bare tungsten(110), reaction Hf(NMe2)4 → Hf(NMe2)3* + NMe2* (Hf(NMe2)4 = tetrakis(dimethylamido)hafnium) at a full inhibitor layer of butanethiol (bound by BuSH → C4H9* + S* + ½ H2; 2.7 per nm²), less one molecule per cell,, 1.48 nm² cell, gas at 10 Pa | transition-state theory on rev-vdW-DF2//r²SCAN+rVV10 (remark: not checked against measurements; the product can fall back, so it assumes a further step that takes 1 s; with estimated vibrations) | log10(net TOF / s⁻¹) at 150 °C, without competing reactions -3.7 | log10(net TOF / s⁻¹) at 250 °C, without competing reactions -6.7 | log10(net TOF / s⁻¹) at 350 °C, without competing reactions -8.8
amorphous In-Ga-Zn oxide (In:Ga:Zn = 2:2:1), O atom (bonded to 1 In and 2 Ga; 2.80 Å from the defect) at interstitial H (charge -1; as H on metal; nearest metals Zn at 1.8 Å, In at 1.8 Å, Ga at 2.5 Å, Ga at 3.1 Å and In at 3.2 Å) | HSE06 on r²SCAN geometries (remark: such values missed their lab check; a learned potential made the glass; usually not the lowest form at this charge) | ¹⁷O quadrupolar coupling constant C_Q 5.91 MHz
isolated He⁰–Ca⁰ atom pair, lowest electronic state found, spin-unrestricted | scalar-relativistic r²SCAN | net number of unpaired electrons at 2 Å 0.00 | net number of unpaired electrons at 2.2 Å 0.00 | net number of unpaired electrons at 2.4 Å 0.00 | net number of unpaired electrons at 2.6 Å 0.00 | net number of unpaired electrons at 2.8 Å 0.00 | net number of unpaired electrons at 3 Å 0.00
bare Pt(111) vs. a-SiO<sub>2</sub> (4.1 OH/nm²), initial uptake of MoCl5 after the inhibitor (dimethylamino)trimethylsilane (100 Pa; a layer with a one-molecule gap in each cell wherever it stays), precursor at 10 Pa | transition-state theory on r²SCAN+rVV10 (no better than guessing on published processes) (remark: this method missed its lab check on sticking probabilities; first steps on ideal surfaces, not a film's selectivity; one patch of a glass that a learned potential made; the slab has a lower form; this approach missed its lab check on selectivity; uptake on Pt(111) may be too high) | log10 of the relative uptake rate on Pt(111) versus SiO<sub>2</sub> at 250 °C 6.2
amorphous phase of In-Ga-Zn-O with 4:2:3 cation stoichiometry, O atom (bonded to 4 In; 3.23 Å from the defect) at an O vacancy (charge +2; the missing O was bonded to 2 In, 1 Ga and 1 Zn; nearest metals Zn at 2.0 Å, In at 2.3 Å, In at 2.4 Å, Ga at 2.5 Å and Ga at 2.7 Å) | r²SCAN (remark: not checked against measurements; a learned potential made the glass; without the cell's charged background, about 0.2 eV higher per unit of positive charge; with the core hole its sign may differ) | initial-state O 1s binding energy relative to the average for oxygen in the defect-free film 0.15 eV | O 1s binding energy shift in the initial-state approximation, relative to the same atom without the defect 0.09 eV
the aqueous cleavage of the Al-O bond of Al(OH)2(H2O)-OAl(OH)2(H2O) (a cluster model of Al2O3) by HCl, 3 further explicit waters, etchant at 1 mol/L, its parts already together, a path on which the metal first binds the new group | LC-ωPBE-D3(BJ)/SMD//B3LYP-D4 (remark: this method missed its lab check; the metal has fewer neighbors than in many solids, so may react far more easily than its film; the metal may hold too few waters; ωB97M-V's barriers on metals are below measured ones; forms with a further bridge, which can be much lower, were left out) | activation free energy at 25 °C (largest rise from the reactants or any earlier minimum) 57.9 kJ mol⁻¹ | log10(k<sub>Eyring</sub>/s⁻¹) per bond at 25 °C with 1 mol/L pre-associated etchant 2.7
the transition state of the gas-phase oxidative addition Ru(cod)(CO)2 + H2 → RuH2(cod)(CO)2, singlet path, step 2 of 2; cod: 1,5-cyclooctadiene | ωB97X-D3(BJ) | interatomic distance for the H–H bond that undergoes cleavage 1.05 angstrom | Mayer bond order of the hydrogen–hydrogen bond that breaks during the reaction 0.40 | Ru-H bond distance (bond that forms during the reaction) 1.67 angstrom
(Y, Ta) co-doped monoclinic HfO<sub>2</sub> (P21/c) with 6.25% Y and 6.25% Ta on the cation sites, stress-free, one quasi-random Hf28Y2Ta2O64 cell | HSE (remark: not checked against measurements) | average high-frequency dielectric constant ε<sub>∞</sub> 4.29
Mo(110) slab, initially bare, with Cl surface coverage of 14.3 atoms per square nanometre, 0.84 nm² cell | RPBE//r²SCAN+rVV10 (remark: a rebuilt layer, which a real surface needn't reach; r2SCAN+rVV10 missed its lab check on level shifts) | vacuum level relative to the Fermi level 5.59 eV | modification-induced work function change, ΔΦ 1.21 eV
a-SiO<sub>2</sub> with a surface OH coverage of 4.1 per nm², reaction [CH2O3S]H* + RuO4 → [CH2O3S]ORuO2(OH)* at a full inhibitor layer of methanesulfonic acid (bound by MeSO3H + OH* → CH3SO3* + H2O; 3.4 per nm²), 1.45 nm² cell | r²SCAN+rVV10 (remark: an unconfirmed saddle; one patch of a glass that a learned potential made; the slab has a lower form) | net Bader charge of the reacting C atom at the TS -0.24 e | net Bader charge of the reacting H atom at the TS 0.48 e
diamond-cubic germanium (Fd-3m, cubic), interstitial arsenic (As<sub>i</sub>), charge -1 | GGA-PBEsol (remark: from a small supercell, whose images affect the defect strongly) | d<sub>NN</sub>(As–Ge) 2.40 angstrom | separation of arsenic from its 2nd nearest neighbouring germanium atom 2.43 angstrom | distance between As and its 3rd closest Ge neighbor 2.44 angstrom | separation between arsenic and its 4th closest neighboring germanium atom 3.01 angstrom | separation between arsenic and its 5th closest neighboring germanium atom 3.09 angstrom | separation between arsenic and its 6th closest neighboring germanium atom 3.14 angstrom
diamond cubic silicon, defect pair of interstitial copper and a substitutional carbon impurity (Cu<sub>i</sub>–C<sub>Si</sub>), net spin 0 μB at charge +1 and 1 μB at charge 0 | HISS (remark: one charge is never the lowest (negative U); the pair isn't bound at some charges; such barriers missed their lab check, and real ones can be far lower) | Marcus barrier for conduction-band electron capture by the +1 charge state 0.09 eV
Ru(0001) slab, initially bare, with F surface coverage of 4.0 atoms per square nanometre, removal of one surface atom as Ru(g), 0.76 nm² cell | RPBE//r²SCAN+rVV10 (remark: not checked against measurements; an upper bound) | lowest removal energy found among the sites, with any ligands supplied by the surface 6.80 eV
dissociative (e,2e) reaction of gas-phase MoF<sub>2</sub>Cl leading to neutral MoF<sub>2</sub> and the Cl⁺ ion | r²SCAN-D4//ωB97X-D3(BJ) (remark: not checked against measurements) | thermodynamic threshold energy at 0 K 17.24 eV
reaction ZnCl<sub>2</sub>(g) + SiH<sub>4</sub>(g) → Zn(SiH<sub>3</sub>)Cl(g) + HCl(g) | ωB97M-V//ωB97X-D3(BJ) (remark: not checked against measurements) | enthalpy of activation at 298 K (singlet pathway, from separated reactants) 160.3 kJ mol⁻¹
amorphous In-Ga-Zn oxide (In:Ga:Zn = 3:1:1), In atom (bonded to 6 O; 2.79 Å from the defect) at interstitial H (charge +1; as a hydroxyl; nearest metals In at 2.6 Å, Zn at 2.7 Å, In at 2.7 Å, Ga at 2.7 Å and In at 2.8 Å) | r²SCAN (remark: not checked against measurements; a learned potential made the glass; without the cell's charged background, about 0.2 eV higher per unit of positive charge; with the core hole its sign may differ) | initial-state In 1s binding energy relative to the average for indium in the defect-free film 0.79 eV | In 1s binding energy shift in the initial-state approximation, relative to the same atom without the defect 0.19 eV
intermediate of the gas-phase ligand exchange Rh(C2H4)2(acac) + Al(CH3)3 → Rh(C2H4)2(CH3) + Al(acac)(CH3)2, singlet, with both the old and the new bonds; acac: acetylacetonate | ωB97M-V//ωB97X-D3(BJ) (remark: not checked against measurements) | relative enthalpy at 298 K (vs. separated reactants) -71.9 kJ mol⁻¹
(100)-cut slab of θ-Al<sub>2</sub>O<sub>3</sub> (C2/m) with 3 cationic layers and vacuum on both sides, indexed on a 11.8 × 2.9 × 5.6 Å cell, bare | HSE06 on r²SCAN+rVV10 geometries (remark: not checked against measurements; the k-mesh can miss a band edge) | electron affinity from the bulk band edge for the surface with the higher vacuum level 3.87 eV | bulk-referenced electron affinity (lower-vacuum-level side) 1.18 eV
host-network oxygen near the interface of a-InGaZnO<sub>4</sub> covered by a-HfO<sub>2</sub>, 6.5 Å into the amorphous InGaZnO4 from interface 2, total charge +1, reaction: O-H → H on another O, sought towards the channel's middle | r²SCAN (remark: one path at one site in one model; not checked against measurements) | barrier for the forward reaction 0.39 eV | reverse activation energy 0.77 eV | ΔE<sub>rxn</sub> -0.38 eV
an O vacancy near the interface of SiO2 on Si(111), 3.8 Å into the amorphous SiO2 from interface 2, at a site bonded to 2 Si | HISS (remark: one site in one model; the same calculation in HSE06 missed its lab check) | Hubbard U of the defect level, U_eff, with q = +1 as the middle charge state -1.82 eV
gas-phase reaction InEt3 + NH3 → InEt2(NH2) + C2H6 | PBE0-D3(BJ) (remark: not checked against measurements) | reaction enthalpy at 298 K -52.0 kJ mol⁻¹ | molar reaction entropy Δ_rS_m at 298 K and 1 bar -5 J/(mol K)
isolated Be⁰–Co⁰ atom pair, lowest electronic state found, positive if the Co end is positive | scalar-relativistic r²SCAN | dipole moment with the atoms 1.4 Å apart 1.05 D | dipole moment with the atoms 1.5 Å apart 1.20 D | dipole moment with the atoms 1.6 Å apart 1.43 D
bcc Mo(001) / Al-terminated CsCl-type NiAl(001) junction, listed from the bottom up, matched at 4:5 surface cells, strained by up to 0.8%, each crystal's close-packed rows turned from the last one's by 27° | r²SCAN + Landauer transport (remark: this method missed its lab check on sharp joins of pure metals; an idealized interface; it has moments that may be an artifact) | specific resistance (resistance × area) 1.92 fΩ m² | ⟨R⟩ for electrons impinging from the bottom Mo lead 71.2 % | mean electron reflection probability, upper NiAl side 64.6 % | Landauer–Büttiker conductance per unit area 0.3534 ×10¹⁵ S/m²
gaseous ScMe, name: methylscandium | ωB97M-V without VV10//ωB97X-D3(BJ) (remark: not checked against measurements; spin-contaminated) | mean static electronic polarisability 17.4 Å3